Computed values

According to rev-vdW-DF2, GaTe (Fmm2) has an E_f of -0.32 eV per atom. Measurements on GaTe (C2/m) find a formation enthalpy of -78 kJ/mol (298 K, calorimetry). According to r²SCAN+rVV10, Al2CoNi5 (I4/mmm) has an E_f of -0.36 eV per atom. According to DFT-r2SCAN, ordered Cd0.5Zn0.5S0.5Se0.5 (P-6m2) has an E_f of -0.60 eV per atom. According to DFT-HSE06, Ga4Se7Sr (C2/c) (remark: doubtful: it includes the strain energy of another functional's geometry) has an E_f of -0.94 eV per atom.